Formula  Space group  Theory  Result
CrRu₆Ir₂  C2/m, No. 12  DFT-r2SCAN  absolute value of the nuclear quadrupole coupling constant of iridium 67.9 MHz; frequency of the uppermost Ir NQR line 37.9 MHz
MgPt2Ag  P4/mmm  DFT-r2SCAN  principal EFG component V_zz at the Pt site 10.3 ×10²¹ V/m²; EFG asymmetry parameter η at the Pt site 0.89